Calculated properties

Crystal  Symmetry  Case  Method  Remark  Result
single In impurity in OSG (SiCOH) with a CH3/Si ratio of 1  -  midgap Fermi level  PBEsol on r2SCAN geometries  not checked against measurements; the glass is a bond-switching model  equilibrium charge state 1 e
a-In–Ga–Zn–O with cation ratio In:Ga:Zn = 1:1:4  -  O atom (bonded to 2 In and 1 Zn; 3.90 Å from the defect) at an O vacancy holding two H (charge +2; as one H on metal and a hydroxyl; the missing O was bonded to 1 In and 3 Zn; nearest metals Zn at 1.9 Å, Zn at 2.0 Å, Zn at 2.4 Å, In at 2.6 Å and Ga at 3.1 Å)  r2SCAN meta-GGA  not checked against measurements; a learned potential made the glass; without the cell's charged background, about 0.2 eV higher per unit of positive charge; with the core hole its sign may differ  initial-state chemical shift of the O 1s binding energy from its mean in the defect-free film -0.30 eV; initial-state O 1s core-level shift (CLS) from the same atom's binding energy in the pristine structure -0.12 eV
an interstitial H2 molecule in amorphous InGaZnO4 of low density (5.24 g/cm³)  -  -  DD-PBE0  a learned potential made the glass; not checked against measurements  std. dev. among sites neighboring voids of the lowest single-hop activation barrier from H2 to one metal-coordinated H plus a hydroxyl (charge 0) 0.21 eV; spread (1σ) over sites adjacent to voids in the lowest barrier for an elementary H2 diffusion step at charge 0 0.54 eV
gas-phase electron-impact dissociative ionization Mo(allyl) + e⁻ → allyl⁺ + Mo + 2e⁻  -  -  CCSD(T)//ωB97X-D3(BJ)  not checked against measurements  thermodynamic threshold (T = 0 K) 9.91 eV
SiH* on Ru(10-15)  -  -  rev-vdW-DF2  this method missed its lab check  E_form using SiH4 gas and H2 gas as references -2.53 eV
a free-standing (112) film of 8 cation layers cut from tetragonal (P42/nmc) ZrO2  -  indexed on a 3.6 × 3.6 × 5.2 Å cell, with 3 HCl taken up on each face per 37 Å² cell  r2SCAN+rVV10  not checked against measurements; it may have no barrier to the lower form; only metastable  (d_1,2 − d_bulk)/d_bulk for cation planes numbered from the surface (mean over both sides of the slab) 0.7 %; (d_2,3 − d_bulk)/d_bulk for cation planes numbered from the surface (mean over both sides of the slab) 3.2 %; (d_3,4 − d_bulk)/d_bulk for cation planes numbered from the surface (mean over both sides of the slab) -0.7 %; (d_4,5 − d_bulk)/d_bulk for cation planes numbered from the surface (mean over both sides of the slab) 2.1 %
*MoOCl4 + *Si → *MoOCl3 + *SiCl on Mo(321)  -  -  optB88-vdW//rev-vdW-DF2  the same calculation in rev-vdW-DF2 missed its lab check; close to its periodic image, so may depend on the cell's size; only an estimate, as no saddle converged; further bonds break past the saddle  activation energy relative to the separately adsorbed reactants 0.28 eV
orthorhombic TiSi2 (titanium disilicide)  No. 70  rhodium substitutional on titanium, a < b < c axis setting  RPBE + defect scattering theory  not checked against measurements  orientationally averaged specific residual resistivity (dilute limit) 32.5 μΩ cm per at.%
aniline adsorbed on hydroxylated bixbyite In2O3(111), with 3.4 bridging OH per nm²  -  associative (non-dissociative) adsorption at 0.56 nm⁻²  HSE06-D3//r2SCAN+rVV10  not checked against measurements; a bond of the surface opens  adsorbate binding energy Eb (more negative = stronger binding) -1.77 eV
Si  Fd-3m  recoiling Si atom, bonded to 4 Si, 144-atom cell at 0 K, kicked about 3° off [211], 22° from pointing at a bonded neighbour, on a line that passes 0.9 Å from the Si atom 2.2 Å ahead  r2SCAN molecular dynamics  -  maximum kinetic energy of any atom other than the PKA at a recoil energy of 17.2 eV 7.9 eV
unsupported (-111) nanosheet comprising 6 cationic layers of m-Hf0.5Zr0.5O2 (P21/c)  -  Hf and Zr in alternate planes, bare, doped with 2 Gd for Hf and 1 O vacancy per 44 Å² cell, dopants in the outermost cation layer  r2SCAN on r2SCAN+rVV10 geometries  the same calculation in r2SCAN+rVV10 missed its lab check  dopant segregation energy relative to the middle of the slab (negative = favorable) -1.136 eV per Gd
Ga2O3 with an amorphous structure  -  O atom (bonded to 3 Ga; 3.60 Å from the defect) at interstitial H (charge -1; as a hydroxyl; nearest metals Ga at 2.0 Å, Ga at 2.5 Å, Ga at 2.5 Å, Ga at 3.1 Å and Ga at 3.7 Å)  r2SCAN meta-GGA  not checked against measurements; a learned potential made the glass; metals trap two of the electrons, and in HSE06 such forms are almost never as stable as charge +1; without the cell's charged background, about 0.2 eV higher per unit of positive charge; with the core hole its sign may differ  initial-state chemical shift of the O 1s binding energy from its mean in the defect-free film -0.53 eV; initial-state O 1s core-level shift (CLS) from the same atom's binding energy in the pristine structure 0.05 eV
tetragonal TiAl (titanium aluminide)  No. 123  migration of the carbon interstitial, direction of maximum diffusivity, which lies in the (001) plane  r2SCAN+rVV10 + harmonic transition-state theory on rescaled r2SCAN geometries and vibrations  not checked against measurements; run without spin, though r2SCAN would give the crystal moments; reaching this path from the most stable site may cost more  log10 of the diffusion coefficient in m²/s at 100 °C -40.2; log10 of the diffusion coefficient in m²/s at 400 °C -24.9; log10 of the diffusion coefficient in m²/s at 800 °C -17.7; activation energy for diffusion from the Arrhenius slope at 400 °C 2.56 eV; log₁₀[D₀/(m² s⁻¹)] at 400 °C -5.8
borophosphosilicate glass with three B and two P to 14 Si (modelled as Si28B6P4O75)  -  reaction B-O + HCl → B-Cl + H-O of one molecule with one B-O bond, at one 1.35 Å bond picked as typical, with the attacked B bonded to 3 O, and the leaving O to 1 B and 1 Si at an angle of 142° to the bond  transition-state theory on r2SCAN+rVV10  not checked against measurements; the glass is a bond-switching model; may be several orders of magnitude too high; the highest of 2 saddles; no tunnelling or back reaction  log10 of the reaction rate constant k in s⁻¹ at 25 °C, starting from the molecular precursor state beside the bond -14.3; log10 of the number of reactions per bond per second at 25 °C when equilibrated with the gas at 1 bar -18.8
cubic PbCdLi2  No. 225  r²SCAN geometry  LAK + Boltzmann transport with a constant mean free path  not checked against measurements  orbital MR (B ⊥ I, Bλ = 100 T nm, three-axis average) 1.4 %; orbital MR (B ⊥ I, Bλ = 1000 T nm, three-axis average) 40 %; orbital LMR at B × MFP = 100 T nm (mean of three axes) 1.0 %; orbital LMR at B × MFP = 1000 T nm (mean of three axes) 19 %
water-induced Si–Si bond scission in the Si(OH)3-SiH3 cluster model of silicon in aqueous solution  -  model with 2 extra explicit waters, reacting associatively in pure water  LC-ωPBE-D3(BJ)/SMD//B3LYP-D4  this method missed its lab check  activation free energy at 25 °C (largest rise from the reactants or any earlier minimum) 111.1 kJ mol⁻¹; log10 of the reaction rate per bond in 1/s from the Eyring equation for pure water at 25 °C -6.7